Calculated properties

[r²SCAN + Boltzmann transport with a constant relaxation time] PtBa [P63/mmc, No. 194], r2SCAN structure (remark: this method missed its lab check on Hall coefficients for a constant mean free path; a component's sign depends on the scattering that is assumed): low-field ordinary Hall constant at 295 K for a field applied along the a direction (positive if hole-like) = 24.4 ×10⁻¹⁰ m³/C, initial slope dρ_H/dB of the ordinary Hall resistivity at 295 K for B ∥ c (negative if electron-like) = 5.96 ×10⁻¹⁰ m³/C, direction-averaged ordinary low-field Hall coefficient RH at 295 K (negative for electrons) = 18.2 ×10⁻¹⁰ m³/C
[HSE06 + Boltzmann transport with a constant relaxation time] hexagonal molybdenum phosphide, r2SCAN structure (remark: the same calculation in r2SCAN missed its lab check on Hall coefficients for a constant mean free path; the mean Hall coefficient's sign depends on the scattering that is assumed): low-field ordinary Hall constant at 295 K for a field applied along the a direction (positive if hole-like) = 1.07 ×10⁻¹⁰ m³/C, initial slope dρ_H/dB of the ordinary Hall resistivity at 295 K for B ∥ c (negative if electron-like) = -3.27 ×10⁻¹⁰ m³/C, direction-averaged ordinary low-field Hall coefficient RH at 295 K (negative for electrons) = -0.377 ×10⁻¹⁰ m³/C
[LAK + Boltzmann transport with a constant relaxation time] cubic Laves phase Be2Nb, r2SCAN structure (remark: the same calculation in r2SCAN missed its lab check on Hall coefficients for a constant mean free path): ordinary RH at 295 K (low-field limit, negative if electron-like) = 2.19 ×10⁻¹⁰ m³/C
[PBEsol + Boltzmann transport with a constant relaxation time] Cu2GeS3 [Imm2], r2SCAN structure, axes a < c < b (remark: the same calculation in r2SCAN missed its lab check on Hall coefficients for a constant mean free path; its Fermi surface is small, so slight doping could change this greatly; it has a gap, or nearly one, in some functional, so may be no metal; a component's sign depends on the scattering that is assumed; so anisotropic that a polycrystal's value can lie far from the mean): low-field ordinary Hall constant at 295 K for a field applied along the a direction (positive if hole-like) = -311 ×10⁻¹⁰ m³/C, ordinary RH at 295 K (H ∥ b, low-field limit, negative if electron-like) = -26.4 ×10⁻¹⁰ m³/C, initial slope dρ_H/dB of the ordinary Hall resistivity at 295 K for B ∥ c (negative if electron-like) = -222 ×10⁻¹⁰ m³/C, direction-averaged ordinary low-field Hall coefficient RH at 295 K (negative for electrons) = -187 ×10⁻¹⁰ m³/C